Simulation summary

| compound | system | theory | remark | result |
|---|---|---|---|---|
| surface of dried amorphous SiO₂, with exposed Si atoms under strain and 1.4 free OH per square nanometre | C atom (in C6H10; bonded to 3 H and C; one of 2 alike) of reacted 3-hexyne (inserted into a surface Si-O bond), coverage = 0.69/nm2 | r²SCAN+rVV10 | one small patch, and a learned potential made the glass; the surface is metastable, as it has a lower form; other products may be lower | bond length C-H 1.09 Å; bond length C-C 1.53 Å; height above the adsorbate-free surface's top heavy atom 0.6 Å |
| 1 ML H(fcc)/Ru(0001) | C atom (bonded to H and 2 C, and to 2 Ru of the surface) of intact adsorbed 3-hexyne, coverage = 0.99/nm2 | r²SCAN+rVV10 | at best metastable, as a reacted form is lower; a bond of the surface opens | bond length C-H 1.13 Å; shortest bond length C-C 1.40 Å; longest bond length C-C 1.52 Å; shortest bond length C-Ru (to the surface) 2.25 Å; longest bond length C-Ru (to the surface) 2.52 Å; height above the adsorbate-free surface's top heavy atom 2.1 Å |